Q: What does r2SCAN on HSE06 geometries give for Ga on Hf's site next to W on Hf's site in HfZrO4 [Pc] (polar orthorhombic phase, Hf and Zr in alternate (001) planes, charge -2, spin 3/2, about C1 symmetry, nucleus: O with 1 Hf at 2.03 Å and 2 Zr at 2.03 to 2.15 Å, 2.86 Å from the atom with the most spin) (remark: in a test radical the isotropic part was over 25% off the all-electron value)?
A: The ¹⁷O A_iso is -9.01 MHz and the anisotropic part b of the ¹⁷O hyperfine interaction (A∥ = a_iso + 2b) is -0.96 MHz.

Q: What does hybrid DFT (HSE06) give for the N(O)-Cu(i) complex in α-alumina [R-3c] (charge -1, spin 1/2, about C1 symmetry, nucleus: O with 4 Al at 1.87 to 1.99 Å, 1.91 Å from the atom with the most spin) (remark: this charge is never the stable one)?
A: The ¹⁷O A_iso is -26.4 MHz, the anisotropic part b of the ¹⁷O hyperfine interaction (A∥ = a_iso + 2b) is -2.13 MHz, the ¹⁷O NQCC is 2.87 MHz, the EFG asymmetry (Vxx − Vyy)/Vzz is 0.20, the N↑ − N↓ in the atom's Voronoi cell is 0.015 electrons and the spin-up minus spin-down s occupation in the atom's PAW sphere is 0.003 electrons.

Q: What does DD-PBE0 on HSE06 geometries give for the Hf(Zr)-Y(Zr) complex in baddeleyite (zirconia) (charge +1, spin 1, about C1 symmetry, nucleus: O with 2 Zr at 2.12 to 2.14 Å, 1 O at 2.26 Å and 1 Y at 2.26 Å, 2.65 Å from the atom with the most spin)?
A: The ¹⁷O A_iso is -30.6 MHz, the anisotropic part b of the ¹⁷O hyperfine interaction (A∥ = a_iso + 2b) is -37.6 MHz, the ¹⁷O NQCC is -8.62 MHz and the N↑ − N↓ in the atom's Voronoi cell is 0.482 electrons.

Task: estimate the PBEsol on HSE06 geometries result for the Al(Ga)-Li(Ga) complex in monoclinic gallium oxide (charge -1, spin 1/2, on the Ga site with 4 O at a mean 1.84 Å and the Ga site with 6 O at a mean 2.00 Å, about C1 symmetry, nucleus: O with 2 Ga at 2.01 Å and 1 Li at 2.05 Å, with the most spin).
Answer: ¹⁷O A_iso -22.0 MHz, anisotropic part b of the ¹⁷O hyperfine interaction (A∥ = a_iso + 2b) -89.8 MHz, ¹⁷O NQCC -8.01 MHz and N↑ − N↓ in the atom's Voronoi cell 0.623 electrons

Q: What does hybrid DFT (HSE06) give for the N(O)-Zr(Hf) complex in hafnium oxide [Pca21] (charge 0, spin 1/2, on the O site with 3 Hf at a mean 2.10 Å, about C1 symmetry, nucleus: O with 3 Hf at 2.04 to 2.14 Å, 2.81 Å from the atom with the most spin) (remark: the electron may be partly the host's own)?
A: The ¹⁷O A_iso is -9.42 MHz, the anisotropic part b of the ¹⁷O hyperfine interaction (A∥ = a_iso + 2b) is -4.10 MHz, the ¹⁷O NQCC is 1.97 MHz, the EFG asymmetry (Vxx − Vyy)/Vzz is 0.72, the N↑ − N↓ in the atom's Voronoi cell is 0.023 electrons and the spin-up minus spin-down s occupation in the atom's PAW sphere is 0.001 electrons.

Task: estimate the r2SCAN on HSE06 geometries result for the Al(Mg)-Sc(Mg) complex in rock-salt magnesium oxide (charge +1, spin 1/2, about C2v symmetry, nucleus: O with 6 Mg at 2.07 to 2.11 Å, 4.73 Å from the atom with the most spin, mean of 2 alike) (remark: in a test radical the isotropic part was over 25% off the all-electron value).
Answer: ¹⁷O A_iso -10.0 MHz and anisotropic part b of the ¹⁷O hyperfine interaction (A∥ = a_iso + 2b) -0.18 MHz

Q: What does r2SCAN on HSE06 geometries give for the Si(Ge)-V(Ge) complex in rutile germanium dioxide [P42/mnm] (charge -2, spin 1, about C1 symmetry, nucleus: O with 1 Si at 1.80 Å and 1 Ge at 1.93 Å, 4.16 Å from the atom with the most spin) (remark: in a test radical the isotropic part was over 25% off the all-electron value)?
A: The ¹⁷O A_iso is -52.4 MHz and the anisotropic part b of the ¹⁷O hyperfine interaction (A∥ = a_iso + 2b) is -61.0 MHz.

Q: What does PBEsol on HSE06 geometries give for the Al(Si)-S(O) complex in α-quartz silica [P3221] (charge 0, spin 1/2, about C1 symmetry, nucleus: O with 1 Si at 1.59 Å and 1 Al at 1.71 Å, 2.85 Å from the atom with the most spin)?
A: The ¹⁷O A_iso is -11.5 MHz, the anisotropic part b of the ¹⁷O hyperfine interaction (A∥ = a_iso + 2b) is -12.1 MHz, the ¹⁷O NQCC is -2.89 MHz and the N↑ − N↓ in the atom's Voronoi cell is 0.076 electrons.